{"compound": "hafnium zirconate (HfZrO₄)", "space_group": "Pc", "system": "Y_{Zr}–Hᵢ, polar orthorhombic phase, Hf and Zr in alternate (001) planes, charge -1, spin 1/2, about C1 symmetry, nucleus: Y with 7 O at 2.15 to 2.36 Å and 1 H at 2.69 Å, part of the defect, 5.09 Å from the atom with the most spin", "method": "r²SCAN on HSE06 geometries", "remark": "hardly checked against measurements for such a metal; this charge is never the stable one; the isotropic part lacks core polarization", "isotropic hyperfine constant a of yttrium-89 [MHz]": 0.95, "axial component b of the ⁸⁹Y hyperfine tensor (where A∥ = a + 2b) [MHz]": -0.10}
{"compound": "cubic yttrium(III) oxide", "system": "F_{O}–F_{O}, charge -1, spin 1/2, about C1 symmetry, nucleus: Y with 6 O at 2.24 to 2.37 Å, 3.74 Å from the atom with the most spin", "method": "r²SCAN on HSE06 geometries", "remark": "hardly checked against measurements for such a metal; the orbital term is left out, and may be large; the isotropic part lacks core polarization", "isotropic hyperfine constant a of yttrium-89 [MHz]": -14.0, "axial component b of the ⁸⁹Y hyperfine tensor (where A∥ = a + 2b) [MHz]": -2.79}
{"compound": "alpha-Al2O3", "space_group": "R-3c", "system": "Ge on Al's site next to Y on Al's site, charge 0, spin 1/2, about C3 symmetry, nucleus: Y with 6 O at 2.07 to 2.27 Å, part of the defect, 2.98 Å from the atom with the most spin", "method": "PBEsol on HSE06 geometries", "remark": "this charge is never the stable one; the isotropic part lacks core polarization", "isotropic hyperfine constant a of yttrium-89 [MHz]": 1.66, "axial component b of the ⁸⁹Y hyperfine tensor (where A∥ = a + 2b) [MHz]": -0.12}